Calculated properties

r2SCAN meta-GGA gives Na2SiSe3 (space group C2, no. 5) a formation energy of -0.97 eV per atom. r2SCAN meta-GGA gives Nd2Ru4Si3P (space group P4mm, no. 99) a formation energy of -1.01 eV per atom. r2SCAN meta-GGA predicts that DySCl (space group P21/c) has a formation energy of -2.52 eV per atom. r2SCAN meta-GGA gives Mn5B2P (space group I4/mcm, no. 140) a formation energy of -0.43 eV per atom.